Simulation summary

## trigonal BiMnSbO$_{6}$ in P312
rMS-RPBEl results
remark: doubtful: the cell and its end members may not have kept one structure
ΔE$_{mix}$ vs. P-31m MnSb$_{2}$O$_{6}$ and P-31m MnBi$_{2}$O$_{6}$: 34.20 meV atom⁻¹